Within r²SCAN, YPd4GaAl2 (R-3m, #166) is found to have a mean atomic volume of 16.8 Å^3/atom.
La2Au4ZnSi3 (P-4m2, #115) was studied in r²SCAN, where its DOS at the Fermi level (SOC included) equals 0.36 per eV per atom.
ScW4O12 (C2/m, #12) was studied in r2SCAN+U, where its plasma frequency equals 2.92 eV, its rms electron group velocity at E_F equals 6.43 ×10⁵ m/s, its ρ·λ equals 37.5 ×10⁻¹⁶ Ω m², its minimum plasma frequency equals 2.03 eV, its largest principal plasma frequency equals 3.91 eV and its product of resistivity and electron mean free path along the most favourable axis equals 21.9 ×10⁻¹⁶ Ω m².
Within r2SCAN+U, MoSiP3O11 (R-3c) is found to have a largest local spin moment inside an integration sphere of 1.79 μB and an energy of the most stable non-altermagnetic spin configuration with respect to the most stable altermagnetic one of -0.8 meV per magnetic atom.
Sc4Ir3Zn (I4/mmm, #139) was studied in r²SCAN, where its ΔH_f equals -0.95 eV/atom.
Nb6SI9 (P-1, #2) was studied in r2SCAN+rVV10, where its n-type DOS effective mass equals 8.0 m_e, its conduction-band effective DOS at 300 K equals 5.7e+20 per cm³, its splitting between the lowest CB and the next like-spin CB equals 0.15 eV, its exchange splitting between the conduction band minima of the two spin channels equals 0.01 eV, its effective hole mass equals 5.1 m_e and its m_dh* equals 2.5 m_e.
Within r2SCAN+rVV10, SrOsCl6 (R-3m, #166) is found to have a splitting between the top valence band and the next same-spin band of 0.49 eV.
C15H14O2S (P-1, #2) was studied in r2SCAN+rVV10, where its 3p-projected electron count per S site in the occupied bands equals 3.8 and its occupied S 3p band centre relative to the VBM equals -3.71 eV.
Within r²SCAN, Pt3AuSi6 (R-3m, #166) is found to have a DOS at the Fermi level (SOC included) of 0.17 per eV per atom.
Within r²SCAN, HgTl (Pm-3m, #221) is found to have a DOS at the Fermi level (SOC included) of 0.59 per eV per atom.
Ba2ZnGe2OS6 (P-421m) was studied in r²SCAN, where its m_e* (∥ ab) equals 0.30 m_e and its electron mass parallel to the c-axis equals 0.34 m_e.
Within r2SCAN+U+rVV10, (NH4)2TiF5 (Pnma) is found to have a 300 K effective density of valence-band states N_V of 9.1e+20 per cm³ and a splitting between the top valence band and the next same-spin band of 0.00 eV.